{"compound": "clean Ru(0001)", "system": "dicarbonyl(cyclopentadienyl)cobalt adsorbed on a full inhibitor layer of (dimethylamino)trimethylsilane (bound by SiMe3(NMe2) → SiC5H14N* + ½ H2; 1.9 per nm²), lateral cell area: 1.57 nm²", "method": "r2SCAN+rVV10", "remark": "it binds more strongly between the inhibitors", "d_min(O_molecule–H_inhibitor) [Å]": 2.56, "z(Co, precursor) − z(top heavy atom, undisturbed layer) [Å]": 2.3, "total Bader charge of the adsorbed molecule [e]": -0.02}
{"compound": "amorphous MoO3 with 4.1 OH per nm² (a model of molybdenum's native oxide)", "system": "MoO2Cl2 adsorbed on a full inhibitor layer of butanethiol (bound by BuSH + OH* → C4H9S* + H2O; 4.1 per nm²), 1.46 nm² cell", "method": "r2SCAN+rVV10", "remark": "one patch of a glass that a learned potential made", "d_min(O_molecule–H_inhibitor) [Å]": 2.43, "z(Mo, precursor) − z(top heavy atom, undisturbed layer) [Å]": -1.2, "total Bader charge of the adsorbed molecule [e]": -0.02}
{"compound": "bare Cu(111)", "system": "tricarbonyl(2,3-dimethylbutadiene)ruthenium adsorbed on a full inhibitor layer of aniline (bound by aniline → C6H6N* + ½ H2; 5.4 per nm²), 1.48 nm² cell", "method": "r2SCAN+rVV10", "d_min(O_molecule–H_inhibitor) [Å]": 2.48, "z(Ru, precursor) − z(top heavy atom, undisturbed layer) [Å]": 4.4, "total Bader charge of the adsorbed molecule [e]": -0.01}
{"compound": "clean Mo(110)", "system": "Mo(CO)6 adsorbed on a full inhibitor layer of hexanethiol (bound by HexSH → C6H13* + S* + ½ H2; 2.6 per nm²), lateral cell area: 1.54 nm²", "method": "r2SCAN+rVV10", "d_min(O_molecule–H_inhibitor) [Å]": 2.41, "z(Mo, precursor) − z(top heavy atom, undisturbed layer) [Å]": -0.2, "total Bader charge of the adsorbed molecule [e]": -0.06}
{"compound": "clean TiSi2(001) with the C54 structure", "system": "tricarbonyl(trimethylenemethane)ruthenium adsorbed on a full inhibitor layer of butylphosphonic acid (bound by BuPO3H2 → PC4H10O3* + H*; 3.8 per nm²), lateral cell area: 1.57 nm²", "method": "r2SCAN+rVV10", "remark": "the slab has a lower form", "d_min(O_molecule–H_inhibitor) [Å]": 2.40, "z(Ru, precursor) − z(top heavy atom, undisturbed layer) [Å]": -0.4, "total Bader charge of the adsorbed molecule [e]": -0.01}
{"compound": "OH-terminated amorphous HfO2 (6.7 OH nm⁻²)", "system": "methoxo(methyl)bis(methylcyclopentadienyl)hafnium adsorbed on a full inhibitor layer of acetic acid (bound by AcOH + OH* → C2H3O2* + H2O; 6.7 per nm²), less one molecule per cell,, lateral cell area: 1.19 nm²", "method": "r2SCAN+rVV10", "remark": "one patch of a glass that a learned potential made", "d_min(O_molecule–H_inhibitor) [Å]": 2.37, "z(Hf, precursor) − z(top heavy atom, undisturbed layer) [Å]": 2.1, "total Bader charge of the adsorbed molecule [e]": 0.01}
{"compound": "OH-terminated amorphous SiO2 (4.1 OH nm⁻²)", "system": "Mo(CO)6 adsorbed on a full inhibitor layer of butyl(dimethylamino)dimethylsilane (bound by SiMe2(nBu)(NMe2) + H* → SiC6H15* + C2H7N; 2.1 per nm²), less one molecule per cell,, lateral cell area: 1.45 nm²", "method": "r2SCAN+rVV10", "remark": "one patch of a glass that a learned potential made; the slab has a lower form", "d_min(O_molecule–H_inhibitor) [Å]": 2.49, "z(Mo, precursor) − z(top heavy atom, undisturbed layer) [Å]": -1.3, "total Bader charge of the adsorbed molecule [e]": -0.03}
{"compound": "TiN(100) (clean surface)", "system": "RuO4 adsorbed on a full inhibitor layer of butylphosphonic acid (bound by BuPO3H2 → PC4H10O3* + ½ H2; 5.6 per nm²), less one molecule per cell,, lateral cell area: 1.78 nm²", "method": "r2SCAN+rVV10", "remark": "its electronic state is in doubt; the adsorbed precursor is ionized, so this holds only at about one per cell", "d_min(O_molecule–H_inhibitor) [Å]": 1.49, "z(Ru, precursor) − z(top heavy atom, undisturbed layer) [Å]": -1.0, "total Bader charge of the adsorbed molecule [e]": -0.87}
{"compound": "clean W(110)", "system": "Mo(CO)6 adsorbed on a full inhibitor layer of butanal (bound by butanal → C4H7O* + ½ H2; 4.0 per nm²), lateral cell area: 1.48 nm²", "method": "r2SCAN+rVV10", "d_min(O_molecule–H_inhibitor) [Å]": 2.49, "z(Mo, precursor) − z(top heavy atom, undisturbed layer) [Å]": 2.1, "total Bader charge of the adsorbed molecule [e]": -0.03}
{"compound": "clean Pt(111)", "system": "tricarbonyl(trimethylenemethane)ruthenium adsorbed on a full inhibitor layer of trimethoxy(propyl)silane (bound by Si(nPr)(OMe)3 → SiC6H15O3* + ½ H2; 1.8 per nm²), lateral cell area: 1.67 nm²", "method": "r2SCAN+rVV10", "d_min(O_molecule–H_inhibitor) [Å]": 2.35, "z(Ru, precursor) − z(top heavy atom, undisturbed layer) [Å]": 1.3, "total Bader charge of the adsorbed molecule [e]": -0.02}
{"compound": "OH-terminated amorphous Al2O3 (7.2 OH nm⁻²)", "system": "Mo(CO)6 adsorbed on a full inhibitor layer of pivalic acid (bound by tBuCOOH + OH* → C5H9O2* + H2O; 3.6 per nm²), lateral cell area: 1.11 nm²", "method": "r2SCAN+rVV10", "remark": "one patch of a glass that a learned potential made; the slab has a lower form", "d_min(O_molecule–H_inhibitor) [Å]": 2.69, "z(Mo, precursor) − z(top heavy atom, undisturbed layer) [Å]": 3.6, "total Bader charge of the adsorbed molecule [e]": -0.02}
{"compound": "NH2/NH-terminated amorphous Si3N4 (4.3 NH2/nm², 4.3 NH/nm²)", "system": "Mo(CO)6 adsorbed on a full inhibitor layer of butanoic acid (bound by nPrCOOH + NH2* → C4H7O2* + NH3; 4.3 per nm²), lateral cell area: 1.16 nm²", "method": "r2SCAN+rVV10", "remark": "one patch of a glass that a learned potential made; the slab has a lower form", "d_min(O_molecule–H_inhibitor) [Å]": 2.45, "z(Mo, precursor) − z(top heavy atom, undisturbed layer) [Å]": 1.2, "total Bader charge of the adsorbed molecule [e]": -0.02}